Co2AuS4 [I41/amd], neutral Au vacancy, 28-atom cell; HSE06; density of states within about 0.4 eV of the Fermi level 0.351 states/eV per atom
epsilon carbide (Fe3C), neutral C self-interstitial, supercell of 24 atoms; HISS; density of states within about 0.4 eV of the Fermi level 0.188 states/eV per atom; spin polarisation near the Fermi level -38.70 %; net spin moment of the cell 43.83 μB; largest spin moment on one atom 2.744 μB
Zr2MoB6 [P6/mmm]; PBEsol; density of states within about 0.4 eV of the Fermi level 0.368 states/eV per atom
LaRuIrAs2 [I-4m2]; HSE06; density of states within about 0.4 eV of the Fermi level 0.357 states/eV per atom
Zr3AlN [Cmcm], B dopant on a N site, 1 out of 6; N12; density of states within about 0.4 eV of the Fermi level 0.625 states/eV per atom
TiTaW4 [Cmmm], Sc dopant on a Ti site, 1 out of 6; HSE03; density of states within about 0.4 eV of the Fermi level 0.649 states/eV per atom
BaMgPt2In [I-4m2], Cd dopant on an In site, 1 out of 5; PBEsol; density of states within about 0.4 eV of the Fermi level 0.458 states/eV per atom
TaCo2 [Fd-3m], Mn dopant on a Ta site, 25% Mn doping; r2SCAN; density of states within about 0.4 eV of the Fermi level 0.962 states/eV per atom; spin polarisation near the Fermi level -17.54 %; net spin moment of the cell 14.81 μB; largest spin moment on one atom 3.605 μB
RuIr3 [P63/mmc], Cr dopant on a Ru site, 1 out of 6; r²SCAN+rVV10; density of states within about 0.4 eV of the Fermi level 1.016 states/eV per atom
HfPtTe4 [P-3m1], neutral antisite Hf on the Te sublattice (next to 3 Hf), supercell of 24 atoms; rev-vdW-DF2; density of states within about 0.4 eV of the Fermi level 0.471 states/eV per atom
Hf15NbRh4Zn4 [I4mm]; r²SCAN+rVV10; density of states within about 0.4 eV of the Fermi level 0.593 states/eV per atom
Sc3Zn8Al [R3m]; LDA; density of states within about 0.4 eV of the Fermi level 0.681 states/eV per atom
YbPdPb [P-62m], Zr substituting for Yb, 1 in 9; HSE06 (remark: doubtful); density of states within about 0.4 eV of the Fermi level 0.424 states/eV per atom
LaYGeSe [R3m]; vdW-DF3-opt2 (remark: doubtful: the average over energy may be far from the value at the Fermi level itself, and can even change the other way); density of states within about 0.4 eV of the Fermi level 0.339 states/eV per atom
Y2AuZn5 [P21/m], neutral Zn vacancy defect (5-fold site), supercell of 32 atoms; r²SCAN+SOC; density of states within about 0.4 eV of the Fermi level 0.511 states/eV per atom
CuF3 [Im-3]; HSE06; density of states within about 0.4 eV of the Fermi level 0.245 states/eV per atom
SrAgCuGe2 [I-4m2], Al dopant on a Ge site, 10% Al doping; HSE06; density of states within about 0.4 eV of the Fermi level 0.281 states/eV per atom
PdNi5Se8 [I-4m2], neutral Se interstitial, 28-atom cell; HSE06; density of states within about 0.4 eV of the Fermi level 0.391 states/eV per atom
InGa2Te4 [I-4], neutral antisite Ga on the In sublattice, supercell of 35 atoms; HSE06; density of states within about 0.4 eV of the Fermi level 0.445 states/eV per atom
Pt4GeSi [P4/mmm], In dopant on a Ge site, 1 out of 4; MS0; density of states within about 0.4 eV of the Fermi level 0.290 states/eV per atom
Ti2Ir2NiCuGa2 [P-4m2]; r²SCAN+SOC; density of states within about 0.4 eV of the Fermi level 0.687 states/eV per atom
Nb4GaC2 [R-3m], neutral Ga-on-C antisite, 28-atom cell; HSE06; density of states within about 0.4 eV of the Fermi level 0.366 states/eV per atom
ZrGa2-type TiAl2, Cd dopant on an Al site (site 1 of 3), 1 out of 24; BLYP; density of states within about 0.4 eV of the Fermi level 0.502 states/eV per atom
ZrRhPdAu [Pmmm]; r2SCAN; density of states within about 0.4 eV of the Fermi level 0.330 states/eV per atom
inverse Heusler Mn2CoGe; SOGGA (remark: doubtful); density of states within about 0.4 eV of the Fermi level 0.781 states/eV per atom; spin polarisation near the Fermi level 64.86 %; largest spin moment on one atom 2.659 μB
Mg11YCu [C2/m]; r2SCAN (remark: doubtful); density of states within about 0.4 eV of the Fermi level 0.458 states/eV per atom
Sc4S [R-3m]; r2SCAN; density of states within about 0.4 eV of the Fermi level 1.253 states/eV per atom
A15 Ta3Au, Re dopant on a Ta site, 1 out of 24; HSE06; density of states within about 0.4 eV of the Fermi level 0.828 states/eV per atom
Y2Pd3Ga4Al [P-4m2], neutral antisite Al on the Ga sublattice (site 1 of 3), supercell of 30 atoms; rSCAN; density of states within about 0.4 eV of the Fermi level 0.470 states/eV per atom
Ir6Zn5Ge [Cmmm]; r2SCAN; density of states within about 0.4 eV of the Fermi level 0.421 states/eV per atom
Rh3In3Ga [R-3m]; LDA; density of states within about 0.4 eV of the Fermi level 0.516 states/eV per atom
Ba2Au4Ga3Sn [C222], In substituting for Au (site 2 of 3), 1 in 12; HSE06; density of states within about 0.4 eV of the Fermi level 0.406 states/eV per atom